Compound	Symmetry	Case	Theory	Result
Hf3 N4 Sc1	Pm-3m	-	PET-MAD-S 1.6 (machine-learned potential)	highest phonon frequency at q = 0 for the cell used in the calculation 497.7 cm-1; formation energy referenced to the Fm-3m phases of HfN and ScN -46.64 meV per atom
Cu4 Na1 O4	P-3m1	-	MACE-MPA-0 (machine-learned potential)	highest phonon frequency at q = 0 for the cell used in the calculation 468.4 cm-1
Ca2 O6 Ti1 Zr1	I4/m	-	DFT-LDA	highest phonon frequency at q = 0 for the cell used in the calculation 844.3 cm-1
Ge6 Si1 Ta1 Ti4	P2	-	PET-OMat-S (machine-learned potential)	highest phonon frequency at q = 0 for the cell used in the calculation 339.6 cm-1
B4 P3 Sb1	P-43m	-	PET-OMat-S+D3(BJ) (machine-learned potential)	highest phonon frequency at q = 0 for the cell used in the calculation 785.9 cm-1; formation energy referenced to the F-43m phases of BP and BSb 120.6 meV per atom
tritin tetroxide (Sn3O4)	P4_2/mbc	-	MACE-MPA-0 (machine-learned potential)	highest phonon frequency at q = 0 for the cell used in the calculation 522.0 cm-1
Ge2 O6 Zr1	C222	-	rigid-ion Morse (force field)	highest phonon frequency at q = 0 for the cell used in the calculation 1058 cm-1
Pb4 S3 Se1	Pm-3m	-	DFT (PBE)	highest phonon frequency at q = 0 for the cell used in the calculation 118.6 cm-1; formation energy referenced to the Fm-3m phases of PbS and PbSe 10.76 meV per atom
Ag2 Na2 S1 Se1	P4mm	-	PET-OMAD-S (machine-learned potential)	highest phonon frequency at q = 0 for the cell used in the calculation 209.6 cm-1
Li2 Nb1 O6 Ta1	R3	-	PW91	highest phonon frequency at q = 0 for the cell used in the calculation 878.5 cm-1; formation energy referenced to the R3c phases of LiNbO3 and LiTaO3 1.769 meV per atom
O3 S3 Y4	Pnc2	-	DFT (PBEsol)	highest phonon frequency at q = 0 for the cell used in the calculation 521.9 cm-1; formation energy referenced to the Pbcn phases of Y2O3 and Y2S3 143.7 meV per atom
SnPbSe2	P4/mmm	-	r2SCAN meta-GGA	highest phonon frequency at q = 0 for the cell used in the calculation 92.11 cm-1
Al1 B3 N4	-	2D sheet	PET-OMat-S (machine-learned potential)	highest phonon frequency at q = 0 for the cell used in the calculation 1262 cm-1
Al1 Ga1 Sb2	P-4m2	-	DFT (PBEsol)	highest phonon frequency at q = 0 for the cell used in the calculation 325.8 cm-1; formation energy referenced to the F-43m phases of GaSb and AlSb 4.151 meV per atom
Pb2MoWO8	I-4	-	DFT-LDA	highest phonon frequency at q = 0 for the cell used in the calculation 909.8 cm-1
Al1 As1 Ga3 P3	Cm	-	r2SCAN meta-GGA	highest phonon frequency at q = 0 for the cell used in the calculation 429.3 cm-1; formation energy referenced to the Cm phases of Ga4P3As and Al4P3As 1.887 meV per atom
B1 lithium hydride	-	-	PBE+D3(BJ)	highest phonon frequency at q = 0 for the cell used in the calculation 1104 cm-1
zinc-blende germanium carbide	F-43m	-	AM05	highest phonon frequency at q = 0 for the cell used in the calculation 750.0 cm-1
Bi1 I6 Sb1	-	2D sheet	DFT (PBEsol)	highest phonon frequency at q = 0 for the cell used in the calculation 166.8 cm-1
Al2 As3 Ga2 P1	Pm	-	DFT (PBEsol)	highest phonon frequency at q = 0 for the cell used in the calculation 409.6 cm-1; formation energy referenced to the Pmn21 phases of GaAlAs2 and GaAlP2 0.657 meV per atom
antifluorite lithium sulfide	Fm-3m	-	DFT (PBE)	highest phonon frequency at q = 0 for the cell used in the calculation 498.8 cm-1
Ge5Sn2C5	Pm	-	PET-OMat-S (machine-learned potential)	highest phonon frequency at q = 0 for the cell used in the calculation 1145 cm-1
Al1 In3 N4	Pm	-	PET-OMAD-S (machine-learned potential)	highest phonon frequency at q = 0 for the cell used in the calculation 657.8 cm-1
Ag1 Co4 Cu1 Na2 O8	P-1	-	revPBE	highest phonon frequency at q = 0 for the cell used in the calculation 528.7 cm-1; formation energy referenced to the C2/m phases of NaAgCo2O4 and NaCuCo2O4 8.711 meV per atom
Ga1 In1 S2	-	2D sheet	PET-MAD-S 1.6 (machine-learned potential)	highest phonon frequency at q = 0 for the cell used in the calculation 344.0 cm-1; mixing enthalpy ΔH_mix with respect to GaS and InS in the same 2D structure 16.31 meV per atom
Hg1 K4 P2	R-3m	-	DFT (PBEsol)	highest phonon frequency at q = 0 for the cell used in the calculation 328.5 cm-1
Al1 Ga1 In2 O6	Cm	-	MACE-MPA-0 (machine-learned potential)	highest phonon frequency at q = 0 for the cell used in the calculation 687.0 cm-1; formation energy referenced to the Cm phases of InGaO3 and InAlO3 -6.314 meV per atom
Al1 Co1 Ni4 Si4	Cmmm	-	MACE-MPA-0 (machine-learned potential)	highest phonon frequency at q = 0 for the cell used in the calculation 373.8 cm-1
indium disilicate (In2Si2O7)	Fd-3m	-	SevenNet-0+D3(BJ) (machine-learned potential)	highest phonon frequency at q = 0 for the cell used in the calculation 822.4 cm-1
Mg1 O4 Si1 Zn1	C2/m	-	MACE-MPA-0 (machine-learned potential)	highest phonon frequency at q = 0 for the cell used in the calculation 901.4 cm-1
Al1 In3 N8 Sc2 Y2	P2	-	PET-OMAD-S (machine-learned potential)	highest phonon frequency at q = 0 for the cell used in the calculation 659.5 cm-1
Hf1 O8 Ti2 Zr1	P422	-	DFT (PBEsol)	highest phonon frequency at q = 0 for the cell used in the calculation 745.2 cm-1